diamond-cubic C, interstitial Ti diffusion, charge state 0 by RPA+ on HSE06's orbitals -> barrier to long-range migration in 3D 1.52 eV
NaErO2 [C2/c], C on O's site, site 8f at 0.21 0.44 0.21 by HSE06 (remark: 4f levels left out) -> (4+/3+) charge transition level above the VBM 2.08 eV, (4+/3+) charge transition level below the CBM 3.79 eV, acceptor ionization energy (0/-) 3.52 eV, (0/-) charge transition level below the CBM 2.35 eV, (-/2-) charge transition level above the VBM 4.30 eV, (-/2-) charge transition level below the CBM 1.57 eV
ordered Hg0.25Cd0.75Te [P-43m], Li on the Cd site, in the growth that favours it most by r²SCAN+rVV10 with HSE06 band edges -> energy of formation for net charge +1 with the electron chemical potential at the VBM 1.07 eV, energy of formation for net charge 0 with the electron chemical potential at the VBM 0.80 eV, energy of formation for net charge -1 with the electron chemical potential at the VBM 0.84 eV
ZnWO4 [C2/c] by r²SCAN+rVV10 -> formation energy from the elements -2.12 eV per atom [expt.: ZnWO4 (P2/c): formation enthalpy = -2.134 eV/atom (298 K)]
La3CuSnSe7 [P63], Sn-on-La antisite, in the growth that favours it most by r²SCAN+rVV10 with HSE06 band edges -> formation energy with the Fermi level at midgap 0.53 eV
molybdenite (MoS2) [P63/mmc], Mg on the Mo site, in the growth that favours it most by r²SCAN+rVV10 with HSE06 band edges (remark: further charges may be stable) -> formation energy with the Fermi level at midgap 3.52 eV
SrAgP [P63/mmc], Ag interstitial by r²SCAN with HSE06 band edges (remark: further charges may be stable) -> ZPL energy for electron capture by the +1 charge state 0.59 eV, lattice relaxation energy for electron capture by the +1 charge state 0.56 eV, average phonon energy for electron capture in charge state +1 5 meV, lower bound on the Huang–Rhys factor S for electron capture in charge state +1 115.0, classical NMP barrier (e⁻ capture, initial charge state +1) 0.00 eV
C12H12Br2CdN2O2 [P-1] by HSE06 -> calculated band gap of the monolayer 3.58 eV